First-principles data

Task: estimate the CCSD(T)//ωB97X-D3(BJ) result for the gas-phase ion-pair formation e⁻ + GaMe(Me-amd) → Ga(Me-amd)⁺ + CH3⁻ + e⁻ (Me-amd: N,N'-dimethylacetamidinato) (remark: not checked against measurements).
Answer: Eth (thermochemical, 0 K) 8.57 eV

Task: estimate the DFT (r2SCAN) result for O bound to the Nb vacancy in hexagonal NbN (space group P-6m2, No. 187) (oxygen with 2 Nb and 4 N in its coordination shell) (remark: rough, from a coarse k-mesh).
Answer: relaxation volume 1.3 Å3

Task: estimate the hybrid DFT (HSE06) result for a vacant Si site near the boundary between Al2O3 and a Si(001) substrate (1.8 Å into the Si from interface 2, the lower (001) face of Si against Al2O3, at a site bonded to 4 Si) (remark: one site in one model; the carrier is trapped on other atoms nearby).
Answer: total spin magnetic moment (q = -2) 0.00 Bohr magnetons and R_min(Si-Si) across the vacancy (charge -2) 2.27 Å

Task: estimate the RPBE//r²SCAN+rVV10 result for the reaction O-Ga(NMe2)2* + H → O-Ga(NMe2)(NMeCH2)* + H2 (hydrogen abstraction by a radical; following O-H* + Ga(NMe2)3 → O-Ga(NMe2)2* + HNMe2; the grafted Ga is bonded to one O and one OH of the surface) on hydroxylated α-cristobalite SiO2(101) with 4.9 single silanols per nm² (slab model with a 1.63 nm² lateral cell) (remark: not checked against measurements; includes a rearrangement after desorption).
Answer: energetic span of the reaction path, desorption included (largest rise from any state to a later one) 0.05 eV

Task: estimate the HISS result for an In vacancy with added 2 H near the interface of amorphous Al2O3 on bixbyite In2O3(001) (3.7 Å into the bixbyite In2O3 from interface 1) (remark: one site in one model; not checked against measurements).
Answer: Eb relative to 2 free H atoms (positive if bound), at fixed charge q = +1 9.58 eV, Eb relative to 2 free H atoms (positive if bound), at fixed charge q = 0 9.88 eV, Eb relative to 2 free H atoms (positive if bound), at fixed charge q = -1 10.97 eV, binding energy (positive if bound) relative to 2 free H atoms (Fermi level at the VBM of bixbyite In2O3) 11.29 eV, binding energy (positive if bound) relative to 2 free H atoms (Fermi level at mid-gap of bixbyite In2O3) 10.07 eV and binding energy (positive if bound) relative to 2 free H atoms (Fermi level at the CBM of bixbyite In2O3) 8.14 eV

Task: estimate the CCSD(T)//ωB97X-D3(BJ) result for the gas-phase ion-pair formation e⁻ + BMe2(NEt2) → BMe2⁻ + NEt2⁺ (rearranged) + e⁻ (remark: not checked against measurements).
Answer: Eth (thermochemical, 0 K) 10.29 eV

Task: estimate the PBEsol (partly with r²SCAN force constants) + T-matrix and Boltzmann transport result for lead on the magnesium site (PbMg) in MgO (1×10²⁰ cm⁻³ of defects in the +2 charge state, neglecting phonon-carrier scattering) (remark: the same calculation in r2SCAN missed its lab check on dopants that give free carriers).
Answer: average mass-only phonon-defect scattering rate at 2 THz 17 ns⁻¹, average mass-only phonon-defect scattering rate at 3 THz 710 ns⁻¹, average mass-only phonon-defect scattering rate at 4 THz 130 ns⁻¹, average mass-only phonon-defect scattering rate at 6 THz 42 ns⁻¹, average mass-only phonon-defect scattering rate at 8 THz 25 ns⁻¹ and average mass-only phonon-defect scattering rate at 12 THz 20 ns⁻¹

Task: estimate the DFT-PBEsol result for niobium on the titanium site (NbTi) in rocksalt TiC (space group Fm-3m, No. 225) (remark: not checked against measurements).
Answer: relaxation volume 2.5 Å3, strain derivative of the formation energy under tensile biaxial strain in the (001) plane -64 meV/% and formation energy change per unit tensile strain under [100] uniaxial stress -26 meV/%

Task: estimate the rev-vdW-DF2 on r²SCAN+rVV10 geometries result for one Kr atom in amorphous phase of SnO2 (diffusion bottleneck in a single cell, its center 1.55 Å from the closest atom of the guest-free glass, closest contact d(Kr–O) = 2.51 Å) (remark: not checked against measurements; a learned potential made the glass; bonds of the glass change; what the saddle joins is unconfirmed; one of the path's saddles is unconfirmed, so the barrier may be too low; a lower path may be missing; the top is approximate, as no saddle converged).
Answer: activation energy of permeability (peak of the lowest-barrier path across the glass, gas-phase reference) 6.59 eV and migration energy Em (deepest site to the peak of the lowest-barrier path across the glass) 3.40 eV

Task: estimate the HSE06 (partly with r²SCAN force constants) + T-matrix and Boltzmann transport result for a vacancy on O's site in monoclinic ZrO2 (space group P21/c) (fourfold O site, charge +2, no free-carrier scattering, averaged over directions) (remark: the same calculation in r2SCAN missed its lab check on dopants that give free carriers; the defect's scattering is probably a little low; the host's anharmonic force constants fit less well than usual; a lower structure may have been missed; this charge state may not be the stable one).
Answer: defect concentration for a 10% reduction in lattice thermal conductivity at 300 K 4.8e+19 per cm³ and defect concentration for a 50% reduction in lattice thermal conductivity at 300 K 8.4e+20 per cm³

Q: What does HSE06 ΔSCF on r²SCAN+rVV10 geometries give for a surface Si atom (bonded to 3 N, and to C of the adsorbate; 0.2 Å below the adsorbate-free surface's top heavy atom; Si-N 1.71 to 1.88 Å, Si-adsorbate C 1.83 Å) beside reacted hexafluorobutadiene (split into C2F3 (on N and Si), C2F2 (on N and Si) and F (on Si)) on clean β-Si3N4(0001) surface (surface concentration Γ = 0.67 nm⁻²) (remark: its lab check passed, but had no case like this; the surface is metastable, as it has a lower form; other products may be lower)?
A: The Si 2p3/2 binding energy (referenced to the vacuum level of the adsorbate-free surface, calibrated to one measured line) is 107.96 eV and the silicon 2p3/2 core-electron binding energy shift (ΔCEBE) from the same level in the substrate is 1.15 eV.

Q: What does PBEsol on HSE06 geometries give for a platinum interstitial defect (Pt(i)) in GaAs (charge +1, spin 1/2, about C1 symmetry, nucleus: As with 4 Ga at 2.45 to 2.46 Å, 3.77 Å from the atom with the most spin) (remark: the isotropic part lacks core polarization; in a test radical the isotropic part was over 25% off the all-electron value)?
A: The A_iso(⁷⁵As) is 19.2 MHz and the axial hyperfine interaction parameter b for ⁷⁵As (where A∥ = a + 2b) is 6.29 MHz.